PBEsol ΔSCF on r²SCAN+rVV10 geometries gives a surface O atom (bonded to Si, and to Si of the adsorbate; 0.4 Å below the adsorbate-free surface's top heavy atom) beside the adsorbed product of the step O-H* + Si(nPr)Cl3 → O-SiCl3* + C3H8 on SiO2 (amorphous, 4.1 surface OH per nm²) (coverage 0.69 per nm²) (remark: its lab check passed, but had no case like this; one small patch, and a learned potential made the glass; the surface is metastable, as it has a lower form; the product may have lower forms) an O 1s binding energy (referenced to the vacuum level of the adsorbate-free surface, calibrated to one measured line) of 538.51 eV and an O 1s binding energy shift relative to the substrate peak of 0.35 eV.